Calculated properties

CrRh5Pt2 [I4/mmm] was studied in r²SCAN, where its N(EF) equals 0.94 per eV per atom.